zinc-blende ZnS (+1.6% biaxial strain parallel to (001), zero out-of-plane strain) was studied in PET-OMat-S (machine-learned potential), where its strain energy equals 4.772 meV per atom and its average in-plane stress (tensile positive) equals 2.290 GPa.